compound, space group, system, functional, formation energy [eV/atom]
NaLa4Pd15, P4/mmm, -, r2SCAN meta-GGA, -0.66
Hf2Ti7N9, P-31m, no spin, r2SCAN meta-GGA, -1.91
Ac2MgTiO6, R-3, -, r2SCAN meta-GGA, -3.57
Rb3CaIO6, R-3c, -, r2SCAN meta-GGA, -1.63